DFT results

AlHfZrNbO8 (I-4) was studied in PBE (remark: doubtful: it includes the strain energy of another functional's geometry), where its mixing energy relative to AlZr2NbO8 and AlHf2NbO8 in the I-4 structure equals 1.612 meV atom⁻¹.